We ran HSE06-D3//r2SCAN+rVV10 on H2O2 adsorbed on bare monoclinic HfO2(001) (coverage 0.95 per nm², reacted: split into O2H (on Hf) and H (on O), 1 O-H bond opened) (remark: the surface is metastable, as it has a lower form; other products may be lower) and found that its reactive adsorption energy from the gas (negative if exothermic) is -3.19 eV.